H2(a) → 2 H(a) over Rh(111) predosed with O to 11.9 atoms/nm², cell cross-section 1.01 nm^2
functional: rev-vdW-DF2
remark: this method missed its lab check on clean surfaces' barriers
activation energy from the adsorbed reactant: 0.19 eV
reverse E_a relative to isolated adsorbed products: 0.32 eV
E_a,app (from the gas-phase reactant): 0.09 eV
ΔΔE_TS (covered − clean, each vs. gas phase): 0.54 eV

otherwise Cl-covered Si(001)-(2×1) with SB steps (rebonded), reaction Cl* + H* → HCl(g) (recombinative desorption) at two neighbouring rebonded atoms at a step's foot (Ge-Cl and Ge-H), periodic surface cell, 4.73 nm²
functional: RPBE//r²SCAN+rVV10
remark: r2SCAN+rVV10 missed its lab check on barriers; a state with two lone dangling bonds may have a lower, spin-polarized form; the saddle may be that of another motion
barrier height: 1.61 eV
reverse barrier from the adsorbed products: 0.04 eV
maximum uphill energy along the full pathway through desorption, from any state to any later one: 1.79 eV

clean TiN(100), (1-ethyl-1,4-cyclohexadiene)(ethylbenzene)ruthenium adsorbed on a full inhibitor layer of acetylacetone (enol) (bound by Hacac → C5H7O2* + ½ H2; 3.4 per nm²), simulation cell cross-section 1.78 nm²
functional: transition-state theory on optB88-vdW//r²SCAN+rVV10
remark: not checked against measurements; with estimated vibrations
log10 of the rate coefficient for molecular desorption in s⁻¹ at 150 °C: 9.8
log10 of the rate coefficient for molecular desorption in s⁻¹ at 250 °C: 11.6
log10 of the rate coefficient for molecular desorption in s⁻¹ at 350 °C: 12.8

clean mixed-dimer InP(001)-(2×4) surface, reaction PH2C(CH3)3(g) → PHC(CH3)3* + H* (dissociative adsorption; PHC(CH3)3 goes to the In atom and H to the P atom) at the two atoms of one dimer (bare In and bare P), periodic surface cell, 2.77 nm²
functional: r²SCAN+rVV10
remark: this method missed its lab check on barriers
activation barrier from the adsorbed state: 1.12 eV
ΔE_TS with reactants at infinite separation as reference: 0.09 eV
barrier for the reverse reaction: 0.96 eV